1. diffusion of Si along the (11-21)[1-100] symmetric tilt GB in hcp Ru: PBEsol (remark: the same calculation in r2SCAN missed its lab check) energy of Si in the substitutional position above its ground-state configuration there 0.00 eV, ΔE(Si_Ru–V_Ru) vs. the lowest-energy Si configuration there 1.88 eV
2. Si diffusion along the Σ9 (114)[1-10] symmetric tilt grain boundary in bcc W: r2SCAN (remark: this method missed its lab check) energy of Si in the substitutional position above its ground-state configuration there 0.00 eV, ΔE(Si_W–V_W) vs. the lowest-energy Si configuration there 1.86 eV, relative stability of the Si interstitial/interstitialcy (energy above the lowest-energy Si state there) 0.55 eV